| Compound | Symmetry | System | Theory | Result |
|---|---|---|---|---|
| LiPaSe<sub>4</sub>Sn | No. 74 | 119Sn Mössbauer effect | r2SCAN+rVV10 | Sn isomer shift δ (vs. CaSnO<sub>3</sub> or SnO<sub>2</sub>) 3.77 mm/s; tin quadrupole splitting Δ -0.25 mm/s; tin electric field gradient (V<sub>zz</sub>) 2.94 ×10²¹ V/m²; EFG asymmetry parameter η at the Sn site 0.16 |
| In<sub>2</sub>O<sub>7</sub>Rh<sub>2</sub> | No. 227 | - | r2SCAN | avg. Bader vol. (In) 11.9 Å^3; avg. Bader vol. (Rh) 10.9 Å^3; avg. Bader vol. (O) 11.1 Å^3 |
| Ga<sub>2</sub>Pt<sub>9</sub>Ti | No. 123 | - | r2SCAN | spectral reflectance R(λ) at 450 nm 63 %; spectral reflectance R(λ) at 550 nm 63 %; spectral reflectance R(λ) at 633 nm 60 %; spectral reflectance R(λ) at 650 nm 60 % |
| K3NbS4 | Pnma | - | HSE06 | theoretical direct band gap 3.31 eV; theoretical E<sub>g</sub>^SOC 3.31 eV |
| Cl<sub>9</sub>CsW<sub>3</sub> | No. 147 | - | r2SCAN+U+rVV10 | rate of change of the band gap with pressure -33.3 meV/GPa; theoretical band gap volume deformation potential 0.58 eV; theoretical dE_g^dir/d ln V 0.41 eV; slope of ln(magnetic moment) vs. ln(volume) 0.54; bulk modulus (K) 17.3 GPa |
| Br<sub>7</sub>Cs<sub>2</sub>Mn<sub>2</sub>Rb | No. 139 | - | r2SCAN+U+rVV10 | mean atoms-in-molecules (AIM) charge on Cs 0.85 e; mean atoms-in-molecules (AIM) charge on Rb 0.87 e; mean atoms-in-molecules (AIM) charge on Mn 1.36 e; mean atoms-in-molecules (AIM) charge on Br -0.76 e |
| AuLaSr | No. 63 | - | r2SCAN | interband ε<sub>2</sub> at 3 eV 5.4; interband ε<sub>2</sub> at 5 eV 4.1 |
| Ba<sub>2</sub>H<sub>6</sub>Ni | No. 64 | - | r2SCAN | effective mass of holes in the c direction 0.98 m0; m<sub>h</sub>* along b 0.98 m0 |